First-principles data

Within HSE12s, the (110) surface of MgLa2Al (space group Fm-3m) (13.5 Å film) (remark: doubtful: it includes the strain energy of another functional's geometry) is found to have a surface energy of 0.92 J/m².
Within AM05, a neutral vacant Ga site in Ga<sub>2</sub>InScN<sub>4</sub> (space group #12) (32-atom cell) (remark: doubtful: the moment doesn't fit the electron count, so bands are partly filled on this k-mesh) is found to have a net spin moment of the cell of 1.516 μB and a largest spin moment on one atom of 0.156 μB.